DFT results

PBEsol gives an isolated Mn adatom on Cu(110) under 1.5% biaxial tensile strain (remark: the same calculation in r2SCAN+rVV10 missed its lab check on metal adatoms) an adsorption energy from the free atom (negative if bound) of -3.427 eV.